| formula | symmetry | method | remark | ΔE_mix vs. Pc Ag2BiO3 and Pc Cu2BiO3 [meV per atom] |
|---|---|---|---|---|
| CuAgBiO3 (copper silver bismuth oxide) | Pc | SevenNet-0 (machine-learned potential) | doubtful: the cell and its end members may not have kept one structure | 22.83 |